Computed values

MS0 predicts that Hf₂N₂Se (space group P6₃/mmc) (-1.6% biaxial strain in the (0001) plane) has a volume of 14.4 Å³/atom.
MVS gives ferberite (FeO₄W) (+1.5% biaxial strain in the (001) plane) a calculated band gap of 0.00 eV.
r²SCAN gives ordered Si₀.₅Ge₀.₅ (space group P6̄m2) (-0.75% biaxial strain in the (10-10) plane) a calculated band gap of 0.57 eV. Experiment gives Si0.5Ge0.5 (alloy, amorphous) an optical gap of 1.45 eV (film, hydrogenated a-Si,Ge:H, about 50 at.% Ge, glow discharge, Tauc plot).
PBEsol gives ordered Mg₀.₇₅Hg₀.₂₅Se (space group Pmm2) (on the lattice of Cd3HgSe4) an elastic Debye temperature of 209.7 K.
WC predicts that BaSrYFeO6 (space group F-43m) (remark: doubtful: the gap is so narrow that the bands may be inverted) has a mean electron mass of 0.79 m_e.
PBEsol gives SnPtS4 (space group Imma) an energy of formation of -0.45 eV/atom.
HSE06 gives the molybdenum gold telluride MoAu₃Te₄ (space group P4̄3m) (on the lattice of MoCu3Te4) a net moment of 0.13 μB/atom.
PBEsol gives the sodium neodymium tantalum oxide NaNdTa₂O₆ (space group Fm3̄m) a density of states within about 0.2 eV of the Fermi level of 0.921 states/eV per atom, a spin polarisation near the Fermi level of 80.32 % and a largest spin moment on one atom of 3.341 μB.
r²SCAN predicts that BiF3 (space group P63/mmc) (at 10 GPa) (remark: doubtful: two programs disagree under PBEsol) has a refractive index at 193 nm of 3.131. As measured, BiF3 (phase not stated) at ambient pressure has a refractive index of 1.74 (at 589 nm).
SevenNet-0 (machine-learned potential) predicts that Na2TiN2 (space group P-3m1) (remark: doubtful: it relaxed to a cell whose proportions differ from the given one's by over 8%) has an energy of formation of -0.66 eV/atom.
r²SCAN predicts that the palladium nickel germanide PdNiGe₂ (space group P2₁/m) has a lattice constant a of 5.544 Å, a lattice constant b of 3.517 Å, a lattice constant c of 6.051 Å, a density of 8.737 g/cm³, a mean distance to the nearest neighbour of 2.393 Å and a β of the conventional cell of 90.22 °.
PBEsol+DMFT predicts that La2Rh4PdAs3 (space group P-4m2) has a largest lasting moment of a d shell in the paramagnet of 0.048 μB, a largest instantaneous moment of a d shell of 1.211 μB and a mass enhancement of the quasiparticles of 1.075.
PBEsol gives the barium silver copper antimonide Ba₂AgCu₄Sb₃ (space group P4̄m2) an energy of formation of -0.44 eV/atom.
PBEsol predicts that the lutetium titanium tin nitride Lu₃TiSn₂N₂ (space group P3m1) has an energy of formation of -1.23 eV/atom.
r2SCAN0 predicts that ClCsO₂ (space group Cmcm) (-3% biaxial strain in the (100) plane) has a calculated smallest direct gap of 5.588 eV.
HSEsol predicts that LuInSn₂ intermetallic (space group P4/nmm) (+4.5% shear strain between [110] and [001]) has a density of states within about 0.2 eV of the Fermi level of 0.378 states/eV per atom, an energy relative to the unstrained cell of 4.646 meV/atom and a shear stress of 1.174 GPa.
SCAN predicts that CaCu₂GeSe₄ (space group I4̄) has a volume of 24.3 Å³/atom.
B3PW91 predicts that AsN₇Pt₄ (space group R3) has a calculated smallest direct gap of 1.383 eV.
mBEEF gives the iron yttrium oxide Fe₂YO (space group Imma) (-1.5% uniaxial strain along [010]) (remark: doubtful: the cells may be in different spin or electronic states, so their differences needn't come from the stated change) a density of states within about 0.2 eV of the Fermi level of 0.616 states/eV per atom, a spin polarisation near the Fermi level of 13.50 % and a largest spin moment on one atom of 2.046 μB.
rev-vdW-DF2 predicts that FeNiSi (space group P63/mmc) has a density of states within about 0.2 eV of the Fermi level of 1.073 states/eV per atom, a spin polarisation near the Fermi level of -51.13 % and a largest spin moment on one atom of 1.602 μB.
PBEsol gives the scandium indium gallium nitride Sc₄InGaN₂ (space group P6̄m2) (remark: without LO-TO splitting) a top optical phonon of 469 cm-1.
HSE06 gives TiMnIrRu (space group F-43m) a calculated band gap of 0.00 eV.
PBEsol+DMFT gives Sr2YFeO6 (space group Fm-3m) a largest lasting moment of a d shell in the paramagnet of 2.914 μB and a largest instantaneous moment of a d shell of 3.170 μB.
LAK predicts that the calcium indium oxide Ca₃In₂O₆ (space group I4/mmm) (remark: doubtful: it includes the strain energy of another functional's geometry) has an energy of formation of -2.45 eV/atom.